Calculated properties

At the DFT (r2SCAN) level, zinc-blende magnesium telluride shows an isotropic shear modulus μ (Hill approximation) of 13.75 GPa, an isotropic Young's modulus in the Voigt–Reuss–Hill (VRH) scheme of 36.79 GPa, an elastic constant C11 of 48.72 GPa, an elastic constant C12 of 32.22 GPa and an elastic constant C44 of 19.37 GPa. At the PET-OMat-S (machine-learned potential) level, Y3Zn2Ga (#164) shows a lowest optical-branch frequency at the BZ center (negative for an imaginary mode) of 84.99 cm-1. According to DFT (r2SCAN), Mg2Zn3S5 (#160) has an E_f of -1.3 eV per atom. According to hybrid DFT (HSE06), Zr3Sc2Zn (#123) has an E_f of 0.0 eV per atom. According to SevenNet-l3i5 (machine-learned potential), VRuCoSi3 (#160) (at 12 GPa) has an atomic volume of 13 Å³/atom. At the MACE-MPA-0 (machine-learned potential) level, Be2SnSiP4 (#82) (remark: without LO-TO splitting) shows a top zone-centre optical mode of 547 cm-1. According to HSE12, Zn2PbO4 (#227) has a calculated lowest direct band-gap energy E_dir of 1.632 eV, an isotropic shear modulus μ (Hill approximation) of 47.07 GPa, an isotropic Young's modulus in the Voigt–Reuss–Hill (VRH) scheme of 128.8 GPa, an elastic constant C11 of 190.3 GPa, an elastic constant C12 of 148.0 GPa and an elastic constant C44 of 79.76 GPa. At the DFT (r2SCAN) level, LaSi4Ge (#8) shows an electronic density of states near the Fermi level (within about 0.4 eV) of 0.419 states/eV per atom, a maximum zone-centre phonon frequency ω_max of the modelled cell of 401.9 cm-1 and a mixing energy relative to LaGe5 and LaSi5 in the Immm structure of 16.84 meV per atom. At the PET-OMat-S (machine-learned potential) level, VTaNb (I4mm) shows an elastic constant C11 of 223.1 GPa, an elastic constant C12 of 147.8 GPa, an elastic constant C13 of 149.5 GPa, an elastic constant C33 of 223.7 GPa and an elastic constant C44 of -2.02 GPa. According to DFT (r2SCAN), SrAg2Ge2 (#139) has a 300 K lattice-scattering resistivity in the basal plane of 15.97 uOhm cm, a ρ_c (phonon-limited, 300 K) of 9.224 uOhm cm, an e-ph coupling constant of 0.383 and an electron mean free path (EMFP) at 300 K of 12.75 nm. According to PBEsol+D3(BJ), InGaAl2N4 (#38) (remark: doubtful: it includes the strain energy of another functional's geometry) has an E_f of -0.9 eV per atom. At the SCAN0 level, normal spinel magnesium orthostannate shows a calculated electronic band gap of 4.8 eV.